Simulation summary

Formula & Symmetry & Case & Functional & Remark & Directional harmonic mean hole mass ⟨1/m$_h$*⟩⁻¹ [m₀] \\
\hline
monoclinic C$_2$F$_3$N & P2$_1$/c & under 1.5 GPa pressure & r²SCAN+rVV10+SOC & doubtful & 5.193 \\